DFT results

crystal; symmetry; system; method; remark; result
Y3Co2Ga; P4/mmm, no. 123; biaxially strained by -2.25% in the (001) plane, cell otherwise fixed; DFT-r2SCAN; doubtful; strain energy per atom 11.88 meV atom⁻¹
Pt5AlGe; P4/mmm; -; MS-PBEl; -; DOS near E_F (about ±0.2 eV) 0.430 states/eV per atom
HfSi3C4; P-4m2, no. 115; -; DFT-r2SCAN; -; heat of formation -0.2 eV per atom
MgSc2Ni; P4/mmm, no. 123; -; DFT (LDA); -; heat of formation -0.3 eV per atom